Crystal & Symmetry & Case & Functional & Total energy with respect to the P3m1 configuration with 25% unlike-atom pairs [meV atom⁻¹] \\
\hline
trigonal gallium aluminum nitride (GaAlN$_{2}$) & P3m1, #156 & ordering with P3m1 symmetry, 38% of pairs unlike & PET-MAD-S 1.6 (machine-learned potential) & -0.400 \\